DFT results

Task: estimate the r2SCAN+rVV10 result for a surface N atom (bonded to 2 Si, and to Si of the adsorbate; 0.1 Å below the adsorbate-free surface's top heavy atom; one of 2 alike) beside intact adsorbed Si2Cl6 on bare β-Si3N4(0001) (coverage 0.67 per nm²) (remark: the surface is metastable, as it has a lower form; partly dissociated, with a bond stretched by over 18%; at best metastable, as a reacted form is lower).
Answer: shortest N–Si bond length 1.69 Å, maximum N–Si bond length 1.80 Å and d(N–Si_ads) 1.94 Å